## Bi₃SbSe₆ (P2₁/m)
r2SCAN+rVV10 results
hydrogenic donor ionization energy ED: 1.7 meV
effective donor Bohr radius aD: 82.9 Å
static permittivity εs in the screened Coulomb potential of a point charge: 51.1

## ordered Cd₀.₅Zn₀.₅GeN₂ (I-4)
r2SCAN results
hydrogenic donor ionization energy ED: 19.5 meV
effective donor Bohr radius aD: 33.5 Å
static permittivity εs in the screened Coulomb potential of a point charge: 11.0